1. Si2N2O (space group Cmc21), F migration by the interstitial mechanism, path: the lowest for long-range travel along one line, charge -1: r2SCAN meta-GGA (remark: not checked against measurements) minimum eigenvalue of ΔP_ij = P_ij(saddle) − ⟨P_ij(ground state)⟩, averaged over orientations, P being the elastic dipole tensor (positive for expansion) -7.6 eV, intermediate principal component of the activation elastic dipole, saddle point minus orientation-averaged ground state (positive if it expands the crystal) 3.5 eV, largest principal value of the saddle-point elastic dipole tensor relative to the orientationally averaged ground-state dipole tensor (positive for lattice expansion) 11.4 eV
2. w-ZnO:Ca with Ca at 8.33% of cation sites, (0001) film at -1% biaxial strain, one quasi-random Zn44Ca4O48 cell, single domain: DFT-LDA (remark: not checked against measurements) piezoelectric modulus e33 1.30 C/m2, piezoelectric modulus e31 -0.73 C/m2, piezoelectric modulus e15 -0.54 C/m2, effective thin-film piezoelectric coefficient e31,f -1.46 C/m2
3. α-PbO2-type TiO2 with 4 Ge for Ti in 8 formula units, one quasi-random cell, stress-free, space group P1: r2SCAN+rVV10 (remark: not checked against measurements; the α-PbO2-type cell's phonons weren't tested) shortest lattice parameter 4.439 Å, middle lattice parameter 4.824 Å, length of the longest cell axis 5.401 Å, volume per formula unit 28.91 Å^3, maximum atomic displacement from ideal positions 0.11 Å
4. RhAl (space group Pm-3m), randomly placed interstitial N atoms, 2.8 per 100 lattice sites, atoms at rest, averaged over directions: LDA + Kubo-Greenwood on PBEsol geometries (remark: not checked against measurements) ρ_0 81.8 μΩ-cm, ρ_res/c (c = defect concentration) 29 μΩ cm per % of sites
5. bare NiAl(110) surface, surface Al atom (bonded to 6 Ni and 4 Al, and to O of the adsorbate; level with the adsorbate-free surface's top heavy atom; one of 2 alike) beside reacted N2O (split into N2 (on Ni) and O (on Al and Ni)), coverage 1.08 per nm²: r2SCAN ΔSCF on r2SCAN+rVV10 geometries (remark: its lab check passed, but had no case like this; its calibration, in a metal, may not carry over; other products may be lower) E_B(Al 2p3/2) (E_F = 0, calibrated to one experimental line) 72.78 eV
6. gas-phase CHF2⁺ formation via e⁻ + CF3CHFCHF2 → CF3CHF + CHF2⁺ + 2e⁻, parent molecule: 1,1,1,2,3,3-hexafluoropropane: r2SCAN-D4//ωB97X-D3(BJ) thermodynamic threshold energy at 0 K 12.35 eV
7. SiClF3 on Si-terminated h-MoSi2(10-11): rev-vdW-DF2 F–Si bond distance in the adsorbate 1.58 Å, Si–Cl bond distance in the adsorbate 2.01 Å
8. methyl-terminated OSG (SiCOH) with Me/Si ≈ 0.33 (Si30C10O55H30 cell), reaction Si-CH3 + NH3 → Si-NH2 + CH4 of one molecule with one Si-CH3 bond, at one 1.83 Å bond picked as typical, with the attacked Si bonded to 3 O and 1 C, and the leaving C to 3 H and 1 Si at angles of 110°, 111° and 111° to the bond: r2SCAN on r2SCAN+rVV10 geometries (remark: barely checked against measurements; the glass is a bond-switching model; probably about 0.2 eV too low, to judge by coupled cluster on molecules) energy of the transition state with respect to the separated reactants (free molecule and glass) 2.29 eV, activation energy relative to the molecule's lowest-energy state next to the bond 2.51 eV
9. amorphous ternary oxide containing indium and zinc in a mole ratio of 5 to 1, H atom (neighbours Zn at 1.82 Å (which has 4 O), In at 2.11 Å (5 O), In at 2.16 Å (5 O), In at 2.38 Å (4 O); nearest O at 2.50 and 2.54 Å) at an O vacancy holding one H (charge 0; as H on metal; the missing O was bonded to 3 In and 1 Zn; nearest metals Zn at 2.1 Å, In at 2.1 Å, In at 2.2 Å, In at 2.4 Å and In at 3.4 Å): LAK on r2SCAN geometries (remark: not checked against measurements; a learned potential made the glass; it may ionize in a larger cell; this form is never the stable one in HSE06) ¹H isotropic hyperfine coupling constant 21.7 MHz, ¹H hyperfine interaction along the principal axis of weakest coupling 20.3 MHz, ¹H hyperfine interaction along the principal axis of second-strongest coupling 20.8 MHz, A_max(¹H) (hyperfine principal value of largest magnitude) 24.1 MHz
10. the gas-phase dissociative electron attachment e⁻ + YCl3(NHMe2) → YCl2(NHMe2) + Cl⁻: r2SCAN-D4//ωB97X-D3(BJ) (remark: not checked against measurements) thermodynamic threshold energy at 0 K 2.12 eV
11. gas-phase dissociation Mo(NtBu)2(NMe2)2 → Mo(NtBu)(NMe2)2 + NtBu: PBE0-D3(BJ)//ωB97X-D3(BJ) (remark: not checked against measurements; a ground state's spin is unsure) energy required to break the bond at T = 0 K 4.89 eV
12. the transition state of the gas-phase ligand exchange Al(CH3)3 + Si2H6 → AlH(CH3)2 + CH3SiH2SiH3, singlet path: ωB97X-D3(BJ) absolute value of the imaginary frequency 337 cm^-1, bond length d_Al–Si of the additional bond between the two reacting species 2.61 Å, Mayer bond order for the additional inter-reactant Al-Si bond 0.28, sum of Hirshfeld atomic charges Σq over the fragment from reactant 1 0.06 e
13. CO adsorbed on Ni-terminated δ-Ni2Si(100) (axes b < a < c): r2SCAN+rVV10//rev-vdW-DF2 (remark: the same calculation in rev-vdW-DF2 missed its lab check) ΔE_ads (negative for stable adsorption) -2.01 eV, formation energy relative to CH4(g), H2O(g) and H2(g) 1.06 eV
14. shorted FeCAP made of (001)-oriented Pca21 Hf0.5Zr0.5O2 and (111)-oriented, titanium-terminated TiN electrodes, 8 cation planes thick, ordered alloy, rock-salt TiN strained to fit the film, abrupt single-domain model, polarization counted from cubic fluorite, with 1/2 F added for each outermost cation at its top interface: RPBE on r2SCAN+rVV10 geometries (remark: not checked against measurements; sensitive to spin) difference in electron barrier height averaged over both contacts (upward minus downward polarisation) 0.26 eV
15. the gas-phase reaction NH3 + cyclo[CH2SiH2CH2SiH2] → CH3SiH2CH2SiH2NH2, second reactant: a molecular model of a carbosilane ring of two Si; surface modeled: a low-k organosilicate: transition-state theory with Eckart tunneling on PW6B95-D3(BJ)//ωB97X-D3(BJ) (remark: not checked against measurements) log₁₀ of the second-order rate constant (cm³ molecule⁻¹ s⁻¹) in the infinite-pressure limit at 100 °C -32.1, log₁₀ of the second-order rate constant (cm³ molecule⁻¹ s⁻¹) in the infinite-pressure limit at 200 °C -28.1, log₁₀ of the second-order rate constant (cm³ molecule⁻¹ s⁻¹) in the infinite-pressure limit at 300 °C -25.4, log₁₀ of the second-order rate constant (cm³ molecule⁻¹ s⁻¹) in the infinite-pressure limit at 400 °C -23.5
16. α-Al2O3 (space group R-3c), nitrogen at an interstitial site, charge +2, spin 1/2, about C1 symmetry, nucleus: O with 4 Al at 1.87 to 1.93 Å, 2.28 Å from the atom with the most spin: HSE06 hybrid DFT (remark: a lower, rearranged state exists) a_iso(¹⁷O) -10.8 MHz, anisotropic ¹⁷O hyperfine coupling constant b (A∥ = a + 2b) -6.28 MHz, net spin within the atom's Voronoi cell 0.032 electrons, integrated s spin density inside the atomic PAW sphere 0.002 electrons, l = 1 component of the spin population in the atom's PAW sphere 0.028 electrons
17. YAu3 intermetallic (space group Pmmn), r2SCAN structure, axes a < c < b: HSE06 hybrid DFT specific Sharvin conductance, (001) plane 0.375 ×10¹⁵ S/m², specific Sharvin conductance, (100) plane 0.483 ×10¹⁵ S/m², specific Sharvin conductance, (010) plane 0.523 ×10¹⁵ S/m², specific Sharvin conductance, (110) plane 0.491 ×10¹⁵ S/m², specific Sharvin conductance, (101) plane 0.458 ×10¹⁵ S/m², specific Sharvin conductance, (011) plane 0.468 ×10¹⁵ S/m²
18. gas-phase ligand-exchange reaction MoCl5 + AlI3 → MoCl4I + AlClI2: PW6B95-D3(BJ)//ωB97X-D3(BJ) (remark: not checked against measurements) enthalpy change from reactants to products at 298 K -24.1 kJ/mol
19. amorphous ternary oxide containing gallium and zinc in a mole ratio of 1 to 1, O atom (neighbours Ga at 1.84 Å (which has 4 O), Ga at 1.96 Å (5 O), Zn at 2.02 Å (4 O); 1.92 Å from the defect) at an O vacancy (charge +2; the missing O was bonded to 2 Ga and 1 Zn; nearest metals Ga at 1.9 Å, Ga at 2.0 Å, Zn at 2.2 Å, Zn at 3.1 Å and Ga at 3.2 Å): LAK ΔSCF on r2SCAN geometries (remark: not checked against measurements; a learned potential made the glass; without the cell's charged background, about 0.2 eV higher per unit of positive charge) XPS chemical shift ΔE_b of the O 1s level relative to its mean in the defect-free film 0.28 eV
20. bare Mo(110), C atom (in C8H10O2Ru; bonded to 2 H, C and Ru; one of 2 alike) of reacted tricarbonyl(2,3-dimethylbutadiene)ruthenium (split into C8H10O2Ru (on Mo) and CO (on Mo)), coverage 0.89 per nm²: RPBE ΔSCF on r2SCAN+rVV10 geometries (remark: its lab check passed, but had no case like this; other products may be lower) E_B(C 1s) (E_F = 0, calibrated to one experimental line) 283.72 eV
21. gas-phase dissociation B(tBu)Cl2⁺ → BCl2⁺ + tBu: ωB97M-V//ωB97X-D3(BJ) (remark: not checked against measurements) E_diss at 0 K 1.76 eV
22. rutile TiO2, titanium-site copper, charge -1, spin 1, about D2h symmetry, nucleus: Ti with 6 O at 1.92 to 2.04 Å, 3.52 Å from the atom with the most spin, mean of 4 alike: HSE06 hybrid DFT (remark: hardly checked against measurements for such a metal) ⁴⁷Ti hyperfine matrix eigenvalue with the smallest absolute value -0.41 MHz, intermediate-magnitude principal value of the ⁴⁷Ti hyperfine tensor -0.59 MHz, ⁴⁷Ti principal hyperfine coupling constant (largest in magnitude) -1.13 MHz, core correction A_1c to the isotropic ⁴⁷Ti HFCC 0.01 MHz
23. tBuNH2 adsorbed on bare Ir(111), coverage 0.98 per nm², intact: r2SCAN+rVV10 adsorption-induced deformation energy of the surface 0.10 eV, energy cost of distorting the adsorbate from its free geometry to its adsorbed geometry 0.10 eV, adsorbate-surface interaction energy E_int at the adsorbed geometry -1.94 eV, dispersion component of the adsorption energy from the nonlocal correlation functional -0.53 eV
24. H3PO4 attack on a Ga(OH)2(H2O)-AsH2 cluster representing GaAs with Ga–As bond rupture in aqueous medium, no further explicit waters, etchant at 1 mol/L, a path on which the metal first binds the new group: ωB97M-V/SMD//B3LYP-D4 (remark: this method missed its lab check; includes the metal's uptake of water; the metal may hold too few waters) ΔG of the reactant complex vs. separated reactants (25 °C) -30.8 kJ/mol, relative Gibbs energy of TS1 (Ga-O formation, 25 °C, separated reactants taken as zero) 0.1 kJ/mol, relative Gibbs energy of intermediate 1 (bond intact, new group other than H2O on the metal center, 25 °C, separated reactants = 0) -48.4 kJ/mol, ΔG(TS2, 3 H transfers) vs. separated reactants at 25 °C 25.8 kJ/mol, G_rel of intermediate 2 after coordination of a new non-water ligand to the metal and before bond cleavage (25 °C, reference: separated reactants) -21.5 kJ/mol, free energy of the product complex with respect to the isolated reactants at 25 °C -20.1 kJ/mol
25. BN (space group F-43m), Ni on B's site, in its lowest form at each charge: r2SCAN meta-GGA (remark: not checked against measurements) trace of the relaxation volume tensor for q = -1, E_F at the VBM 9.4 Å^3, ΔV_rel (q = -1, E_F = E_C) 8.9 Å^3, dE_f/dε_∥ ((001) biaxial strain, tension positive, charge state -1, E_F = E_VBM) -363 meV/%, rate of change of the formation energy with uniaxial-stress tensile strain along [110], q = -1, Fermi energy at the valence band edge, lowest value over orientations -208 meV/%, max ∂E_form/∂ε for [110] uniaxial stress, tension positive, maximum taken over orientations, charge state q = -1, ε_F = VBM -158 meV/%
26. a-In–Ga–Zn–O with cation ratio In:Ga:Zn = 2:1:1, Zn atom (with a share of the trapped electrons; neighbours O at 2.00, 2.00 and 2.02 Å; nearest metal In at 2.85 Å; 1.43 Å from the defect) at an O vacancy (charge 0; the missing O was bonded to 2 In, 1 Ga and 1 Zn; nearest metals Zn at 1.4 Å, In at 2.3 Å, In at 2.4 Å, Ga at 2.4 Å and Zn at 3.5 Å): LAK ΔSCF on r2SCAN geometries (remark: not checked against measurements; a learned potential made the glass; it may ionize in a larger cell) XPS chemical shift ΔE_b of the Zn 2p level relative to its mean in the defect-free film -0.23 eV
27. gas-phase dissociation PMe2(OtBu)⁺ → PMe(OtBu)⁺ + CH3: ωB97M-V//ωB97X-D3(BJ) (remark: not checked against measurements) E_diss at 0 K 2.22 eV
28. 2H-MoS2 (P63/mmc) with Re on 12.5% of the Mo sites (2.3×10²¹ cm⁻³), bulk layered crystal, periodic array of neutral dopants, at the undoped r2SCAN+rVV10 lattice: r2SCAN on r2SCAN+rVV10 geometries (remark: the same calculation in HSE06 missed its lab check) relative SOC correction to m_opt for the undoped host with rigid bands at the same electron concentration n 1 %
29. reaction SiOC(CH3)(CHC(CH3)(O))* → acac* + Si* on Co/Si-terminated CoSi(100), acac: acetylacetonate: harmonic transition-state theory on rev-vdW-DF2 (remark: this method missed its lab check on barriers) log10 of the forward rate constant in s⁻¹ at 200 °C 4.2, log10 of the forward rate constant in s⁻¹ at 300 °C 5.8, log10 of the forward rate constant in s⁻¹ at 400 °C 6.9, log10(k_rev/s⁻¹) at 300 °C, per site at unit coverages 6.4
30. tetragonal (P42/nmc) HfO2 with La on 3.12% of the cation sites and Nb on 3.12% of the cation sites, stress-free, one quasi-random Hf30LaNbO64 cell: r2SCAN meta-GGA (remark: the same calculation in r2SCAN+rVV10 missed its lab check; the tetragonal cell is distorted, and is tetragonal only on average) energy referenced to the polar Pca21 structure 58.7 meV per formula unit
31. Ti(CH3)(a) → Ti(CH2)(a) + H(a) on TiN(100)-N/Ti: harmonic transition-state theory on RPBE//rev-vdW-DF2 (remark: the program warned about an electronic state; the barrier may be too low, as DFT didn't follow the whole path) log10 of the forward rate constant in s⁻¹ at 200 °C 5.9, log10 of the forward rate constant in s⁻¹ at 300 °C 7.3, log10 of the forward rate constant in s⁻¹ at 400 °C 8.3, log10(k_rev/s⁻¹) at 300 °C, per site at unit coverages 13.1
32. gas-phase reaction Al(CH3)2Cp → Al(CH2)Cp + CH4: PBE0-D3(BJ) abs(ν_imag) at the TS 1276 cm^-1, TS C···H distance (bond cleavage) 1.612 Å, TS Al···C distance (bond cleavage) 2.319 Å, C-H bond length in the transition state (forming bond) 1.33 Å